At the r2SCAN level, Mn₂TiO₆ [P3̄1m] shows an average volume per atom of 9 A^3/atom. At the HSE06 level, TlLaP₂S₆ [P2₁/c] shows an average volume per atom of 25 A^3/atom. According to r2SCAN, Pb₃Ti₂O₇ [I4/mmm] has an average volume per atom of 13 A^3/atom. According to r²SCAN+U, Li6Mn2O7 [P-1] has an average volume per atom of 9 A^3/atom.